We ran PBEsol on InGa2 in I4/mmm and found that its energy of formation is 0.04 eV/atom.

When TiNbGe in Ima2 is calculated with r2SCAN, the energy of formation is -0.56 eV/atom.

When Mg3PCl3 in Pm-3m is calculated with LDA, the energy of formation is -1.56 eV/atom.

When Sc4Ga7Si in Cm is calculated with PBEsol, the energy of formation is -0.48 eV/atom.

When Ga3BP3Sb in Amm2 is calculated with HSE06, the energy of formation is -0.28 eV/atom.

When FeC2N2SeS in Cm is calculated with OFR2 (remark: not the ground state; doubtful: it includes the strain energy of another functional's geometry), the energy of formation is 0.21 eV/atom.

We ran HSE06 on RbAuO2 in C2/m and found that its energy of formation is -0.70 eV/atom.

We ran MS2 on CaAg2AlS4 in I-42m (remark: doubtful: it includes the strain energy of another functional's geometry) and found that its energy of formation is -0.93 eV/atom.

When Mo2WH3 in Cmcm is calculated with HSE06, the energy of formation is 0.08 eV/atom.

When V2MoPd in P4/mmm is calculated with MS2 (remark: doubtful: it includes the strain energy of another functional's geometry), the energy of formation is -0.12 eV/atom.

We ran r2SCAN on TmAgSe2 in P-421m and found that its energy of formation is -1.34 eV/atom.

When Ga4BAs3Sb2 in R3m is calculated with WC (remark: doubtful: it includes the strain energy of another functional's geometry), the energy of formation is 0.00 eV/atom.

We ran r2SCAN on Hf2ZrPtS8 in C2/m and found that its energy of formation is -1.41 eV/atom.

We ran AM05 on Sc2RuCo in P4/mmm and found that its energy of formation is -0.40 eV/atom.

When Pt6GaGe in I-42m is calculated with HSE06, the energy of formation is -0.53 eV/atom.

We ran SevenNet-l3i5 (machine-learned potential) on Cd3In2O6 in R3m and found that its energy of formation is -1.24 eV/atom.

When HgGeF6 in R-3 is calculated with r2SCAN, the energy of formation is -2.27 eV/atom.

We ran MS2 on NaLiSrSiO4 in I-4 and found that its energy of formation is -2.70 eV/atom.

We ran MS-PBEl on YAlTe2 in Pm and found that its energy of formation is -0.98 eV/atom.

We ran PET-OMat-S (machine-learned potential) on TiPtCoAl in F-43m (remark: not the ground state) and found that its energy of formation is -0.78 eV/atom.

When Ag2Cu3In in P-62m is calculated with rSCAN (remark: doubtful: it includes the strain energy of another functional's geometry), the energy of formation is 0.09 eV/atom.

When Cd3Zn3SeTe5 in P3m1 is calculated with PBEsol, the energy of formation is -0.39 eV/atom.

We ran r2SCAN on ScRuNiIn in F-43m and found that its energy of formation is -0.43 eV/atom.

When Ba2SrSnSe3S in Pm is calculated with PET-MAD-S 1.6 (machine-learned potential), the energy of formation is -1.89 eV/atom.

We ran rev-vdW-DF2 on Ge3S4Se2 in P3m1 and found that its energy of formation is -0.26 eV/atom.

When AcLuO2Se in C2/m is calculated with r2SCAN, the energy of formation is -3.28 eV/atom.

We ran r2SCAN on TaWTi2C4 in P3m1 and found that its energy of formation is -0.29 eV/atom.

We ran MS1 on Si3P4 in Fd-3m and found that its energy of formation is 0.03 eV/atom.

When Cu2HfS3 in P21/m is calculated with r2SCAN, the energy of formation is -1.05 eV/atom.

We ran MS0 on ScSeF in Cmcm (remark: doubtful: it includes the strain energy of another functional's geometry) and found that its energy of formation is -2.78 eV/atom.

We ran PBEsol on Sr3Cr2O6 in I4/mmm and found that its energy of formation is -2.48 eV/atom.

When Zn2HfO4 in Cmmm is calculated with LDA, the energy of formation is -2.54 eV/atom.